Computed values

ordered MoTaS2.5Te1.5 (space group P3m1) / HISS / maximum atom-resolved spin moment 0.509 Bohr magnetons
K3CeP2S8 (space group P2_1/c) / HSEsol / maximum atom-resolved spin moment 0.975 Bohr magnetons
Y2Au2ZnHg2 (space group P-1), P-1 ordering, 75% unlike pairs / DFT-r2SCAN (remark: doubtful: a label or description may not fit the structure that was computed) / D(E) averaged from about 0.4 eV below to about 0.4 eV above E_F 0.480 states/eV per atom / relative energy E_rel (reference: Cm ordering) 0.387 meV per atom
CaFe2Si2 (space group I4/mmm) / DFT-PBEsol / D(E) averaged from about 0.2 eV below to about 0.2 eV above E_F 0.848 states/eV per atom / spin polarisation near the Fermi level -43.07 % / maximum atom-resolved spin moment 0.734 Bohr magnetons / magnetocrystalline anisotropy energy (MAE, easy axis positive) -0.013 meV per atom / MAE per unit volume (positive for easy-axis anisotropy) -0.145 MJ/m³ / orbital contribution to the magnetic moment of the most magnetic element 0.020 Bohr magnetons
In6N2P3Sb (space group Pm), (010) biaxial strain, ε = +0.5% / DFT-r2SCAN / D(E) averaged from about 0.4 eV below to about 0.4 eV above E_F 0.088 states/eV per atom / energy difference ΔE with respect to the unstrained lattice 0.363 meV per atom / half-trace of the in-plane stress tensor (compression negative) 0.635 GPa
C8H12 (space group C2/c), under 4 GPa pressure / r2SCAN+D3(BJ) / hole conductivity effective mass (directional harmonic mean) 4.209 m_e
PbSe2 (space group Pnma) / DFT-HSE06 / calculated E_gap 0.5 eV
CsLiHgF6 (space group P-31c) / PET-MAD-S 1.6 (machine-learned potential) / volume per atom 19 Å^3/atom
ZrMoSe4 (space group P2/m) / rev-vdW-DF2 / D(E) averaged from about 0.2 eV below to about 0.2 eV above E_F 0.624 states/eV per atom
CuNiO2 (space group C2/m), uud spin arrangement / LDA+U / magnetization M 0.1 μ_B/atom
PtCo4Ni (space group P3m1) / DFT-r2SCAN / D(E) averaged from about 0.2 eV below to about 0.2 eV above E_F 0.775 states/eV per atom / spin polarisation near the Fermi level -64.05 % / maximum atom-resolved spin moment 2.055 Bohr magnetons
titanium monoselenide (TiSe) (space group Pnma) / PET-OMat-S (machine-learned potential) / ΔE_f -1.1 eV/atom [lab value: TiSe (phase not stated): formation enthalpy = -222 kJ/mol (298.15 K, provisional value, uncertainty 42 kJ/mol, phase homogeneity range uncertain, calorimetry)]